crystal & space group & method & result \\
\hline
hexagonal ScAuGa & P-62m, #189 & DFT-HSE06 & formation energy per atom -0.81 eV per atom \\
hexagonal Ti$_{5}$AlC$_{2}$ & P-6m2, #187 & WC & N(E) within ~0.2 eV of E$_{F}$ 0.470 states/eV per atom \\